DFT results

Sr2Au2Zn3Si3 (C2) was studied in optPBE-vdW, where its ΔE<sub>f</sub> equals -0.35 eV atom⁻¹. Within OFR2, RuIrAu<sub>2</sub> (I-4m2) is found to have a ΔE<sub>f</sub> of 0.41 eV atom⁻¹. Within r2SCAN+SOC, Rb<sub>2</sub>Au<sub>2</sub>Se<sub>3</sub>S (Amm2) (remark: doubtful: it includes the strain energy of another functional's geometry) is found to have a ΔE<sub>f</sub> of -0.72 eV atom⁻¹. Rb<sub>2</sub>GeCl<sub>5</sub>Br (I4mm) was studied in PBEsol+SOC (remark: doubtful: it includes the strain energy of another functional's geometry), where its ΔE<sub>f</sub> equals -1.41 eV atom⁻¹. Na<sub>2</sub>CaZnF<sub>6</sub> (Fm-3m) was studied in PBEsol+D3, where its ΔE<sub>f</sub> equals -2.91 eV atom⁻¹. Within r2SCAN+D3(BJ), In3GaB2Sb6 (P3m1) (remark: doubtful: it includes the strain energy of another functional's geometry) is found to have a ΔE<sub>f</sub> of 0.19 eV atom⁻¹. Within r2SCAN+D3(BJ), ZrPt<sub>2</sub>S<sub>3</sub>Se<sub>3</sub> (P3m1) is found to have a ΔE<sub>f</sub> of -0.84 eV atom⁻¹. Within DFT (r2SCAN), ZrCuAg (I4mm) is found to have a ΔE<sub>f</sub> of -0.05 eV atom⁻¹.